## elementary step CH<sub>3</sub>NH<sub>2</sub>* → CH<sub>2</sub>NH<sub>2</sub>* + H* on the Al/Cu-terminated θ-CuAl<sub>2</sub>(101) surface
RPBE//rev-vdW-DF2 results
remark: not checked against measurements
reaction energy at infinite separation of the adsorbed species: 0.54 eV

## otherwise H-covered Ge(001) with a (2×1) reconstruction, reaction CH3* + H* → CH4(g) (recombinative desorption) at facing atoms of two dimer rows (Ge-CH3 and Ge-H), lateral cell area of 2.56 nm²
RPBE//r2SCAN+rVV10 results
remark: not checked against measurements
E<sub>rxn</sub> to fully separated products: 0.84 eV
reaction energy, final state = products on the surface before desorption: 0.97 eV
desorption energy E<sub>des</sub> (gaseous product): -0.12 eV

## BPSG (Si<sub>28</sub>B<sub>6</sub>P<sub>4</sub>O<sub>75</sub> model, Si:B:P = 14:3:2), reaction Si-O + CH3OH → Si-OCH3 + H-O of one molecule with one Si-O bond, single typical site: bond length 1.6 Å, Si under attack with 4 O neighbors, departing O with 2 Si neighbors and a bond angle of 138°
r2SCAN on r2SCAN+rVV10 geometries results
remark: the same calculation in r2SCAN+rVV10 missed its lab check on reaction energies; the glass is a bond-switching model
ΔE<sub>rxn</sub> (vs. free molecule + empty glass, negative = favourable): 0.84 eV

## reaction Zr(CH3NCH2)(N(CH3)2)3* → Zr(N(CH3)2)3* + CH3NCH2* on Al-terminated D023-ZrAl3(110)
r2SCAN+rVV10//rev-vdW-DF2 results
remark: this method puts whole depositions too far uphill
reaction energy at infinite separation of the adsorbed species: 0.17 eV